Computed values

Compound  System  Functional  Remark  Result
cleavage of hydrogen from surface-bound CH<sub>2</sub>NH<sub>2</sub>, with CHNH<sub>2</sub> and H both staying adsorbed, on Ni<sub>2</sub>Al<sub>3</sub>(10-11) terminated by aluminum  -  RPBE//rev-vdW-DF2  not checked against measurements  reaction energy for separately adsorbed reactants and products 0.41 eV
dissociation of adsorbed AlHBr<sub>2</sub> into AlHBr* and Br* on Al-terminated ZrAl<sub>3</sub>(110) (D0₂₃ structure)  -  optB88-vdW//rev-vdW-DF2  this method puts whole depositions too far uphill  reaction energy for separately adsorbed reactants and products 0.13 eV
cleavage of fluorine from surface-bound AlClF, with AlCl and F both staying adsorbed, on NiAl(100) terminated by aluminum  -  r2SCAN+rVV10//rev-vdW-DF2  this method puts whole depositions too far uphill  reaction energy for separately adsorbed reactants and products -0.40 eV
surface reaction CH<sub>3</sub>C(CH)(O)O_ads → CH<sub>3</sub>C(C)(O)O_ads + H_ads on single-crystal Ir(100)  -  RPBE//rev-vdW-DF2  not checked against measurements  reaction energy for separately adsorbed reactants and products 0.03 eV
reaction Cu(P(CH3)3)(acac)* → Cu(P(CH3)3)* + acac* on Al/Cu-terminated η2-CuAl(001) (axes b < c < a)  acac: acetylacetonate  r2SCAN+rVV10//rev-vdW-DF2  this method puts whole depositions too far uphill  reaction energy for separately adsorbed reactants and products -0.53 eV
Ge(100)-(2×1), with one I on each dimer atom  etch step (*Ge)2(*GeI)GeI + H(g) → Ge-H-Ge, with the radical bridging the two atoms whose bond has parted (H• breaking the Ge-Ge dimer bond), 1.28 nm² cell  HSE06-D3(BJ)//r2SCAN+rVV10  not checked against measurements; other bonds change too; the product isn't quite the equation's  energy of reaction at the most stable site found, referenced to the separated reactants -1.08 eV
non-crystalline GeSe<sub>2</sub>  reaction Ge-Se + HCl → Ge-Cl + H-Se of one molecule with one Ge-Se bond, on average for 3 bonds taken as representative  r2SCAN+rVV10  this method missed its lab check on reaction energies; a learned potential made the glass  E(product) − E(empty glass) − E(free molecule) 0.35 eV
reaction Ti(CH3)2(NH3)Cp2* → Ti(CH3)(NH3)Cp2* + CH3* on N/Ti-terminated TiN(100)  -  RPBE//rev-vdW-DF2  this method puts whole depositions too far uphill  reaction energy for separately adsorbed reactants and products -0.74 eV
reaction between surface-bound AlF and H that leaves Al and HF adsorbed on the (111) plane of platinum  -  RPBE//rev-vdW-DF2  this method puts whole depositions too far uphill  reaction energy for separately adsorbed reactants and products 2.28 eV
reaction Mo(PhMe)2* → Mo(cyclo[C(CH2)CHCHCHCHCH])(PhMe)* + H* on Mo(110) precovered with 9.1 O per nm²  A = 1.75 nm²  rev-vdW-DF2  this method puts whole depositions too far uphill; includes a transfer of charge that depends on the cell, and is probably overstated  reaction energy for separately adsorbed reactants and products -1.52 eV
formation of EtCp_ads and H_ads from EtCpH_ads on the Rh(100) slab  EtCpH: 1-ethylcyclopentadiene  optB88-vdW//rev-vdW-DF2  not checked against measurements  reaction energy for separately adsorbed reactants and products -0.73 eV
reaction CH3OH* → CH3* + OH* on Ru(10-15) precovered with 1.2 dmpd per nm²  1.69 nm² cell, dmpd: 2,4-dimethylpentadienyl  rev-vdW-DF2  not checked against measurements  reaction energy for separately adsorbed reactants and products -1.18 eV
dissociation of adsorbed AlHCl<sub>2</sub> into adsorbed AlHCl and Cl on the Al/Ru-terminated RuAl(110) surface  -  r2SCAN+rVV10//rev-vdW-DF2  this method puts whole depositions too far uphill; the slab's lower magnetic state isn't used  reaction energy for separately adsorbed reactants and products -0.20 eV
F-terminated α-quartz SiO<sub>2</sub>(0001) (9.7 F/nm²)  etch step (*O)SiF3 + *Si-F → *O-*Si + SiF4(g) (SiF4 leaving, with a neighbour's F; once the site has reacted with 1 HF), in-plane cell area of 1.44 nm²  rev-vdW-DF2//r2SCAN+rVV10  r2SCAN+rVV10 missed its lab check on desorption  ΔE<sub>r</sub> (final state: separated products) 2.45 eV
elementary step SiH<sub>3</sub>* → SiH<sub>2</sub>* + H* on RuSi(110) (CsCl structure, Ru/Si termination) precovered with 14.4 Si nm⁻²  A = 0.97 nm²  optB88-vdW//rev-vdW-DF2  not checked against measurements; the surface itself rearranges  reaction energy for separately adsorbed reactants and products -0.15 eV
silicon-rich hydrogenated amorphous silicon nitride (SiN:H) with 13% H (modelled as Si52N56H16)  reaction Si-H + NH3 → Si-NH2 + H2 of one molecule with one Si-H bond, at one 1.48 Å bond picked as typical, with the attacked Si bonded to H at 1.48, N at 1.75, N at 1.76 and Si at 2.25 Å, and the leaving H to 1 Si  r2SCAN on r2SCAN+rVV10 geometries  the same calculation in r2SCAN+rVV10 missed its lab check on reaction energies; the glass is a bond-switching model  reaction energy (relative to the gas-phase molecule and pristine glass, by-product in the gas phase, negative if exothermic) -0.07 eV
c-C5H5(a) → c-[CCHCHCHCH](a) + H(a) on Cu(111)  -  rev-vdW-DF2  not checked against measurements  reaction energy for separately adsorbed reactants and products 1.16 eV
reaction Ti(CH3CH(CH3)O)4* + H* → Ti(CH3CH(CH3)O)3* + CH3CH(CH3)OH* on Si-terminated C54-TiSi2(111)  -  RPBE//rev-vdW-DF2  this method puts whole depositions too far uphill  reaction energy for separately adsorbed reactants and products 0.34 eV
Br loss from adsorbed CH<sub>3</sub>Br to give CH<sub>3</sub>* and Br* on β-Mo<sub>2</sub>N(001) with Mo/N termination  -  optB88-vdW//rev-vdW-DF2  not checked against measurements  reaction energy for separately adsorbed reactants and products -1.97 eV
Ni(CH<sub>2</sub>CHCH<sub>2</sub>)<sub>2</sub>* + H* → Ni(CH<sub>2</sub>CHCH<sub>2</sub>)* + CH<sub>3</sub>CHCH<sub>2</sub>* on NiSi(010) (axes b < a < c) with mixed Ni/Si termination  -  RPBE//rev-vdW-DF2  this method puts whole depositions too far uphill  reaction energy for separately adsorbed reactants and products -1.57 eV
dissociation of adsorbed CHCHCHCHCH into adsorbed CHCHCCHCH and H on the Co/Si-terminated CoSi<sub>2</sub>(110) surface  -  RPBE//rev-vdW-DF2  not checked against measurements  reaction energy for separately adsorbed reactants and products -0.50 eV
reaction Hf(Cp)* + H* → Hf* + CpH* on Hf/N-terminated HfN(100)  -  optB88-vdW//rev-vdW-DF2  this method puts whole depositions too far uphill  reaction energy for separately adsorbed reactants and products 1.61 eV